formula & system & functional & remark & Zn 1s binding energy shift in the initial-state approximation, relative to the Zn mean in the pristine film [eV] & initial-state Zn 1s core-level shift (CLS) from the same atom's binding energy in the pristine structure [eV] \\
\hline
glassy InGaZnO4 & Zn atom (bonded to 5 O; 3.22 Å from the defect) at interstitial H (charge -1; as H on metal; nearest metals In at 2.1 Å, In at 2.1 Å, Zn at 2.7 Å, Ga at 2.7 Å and In at 2.7 Å) & DFT-r2SCAN & not checked against measurements; a learned potential made the glass; usually not the lowest form at this charge; without the cell's charged background, about 0.2 eV higher per unit of positive charge; with the core hole its sign may differ & -0.06 & -0.05 \\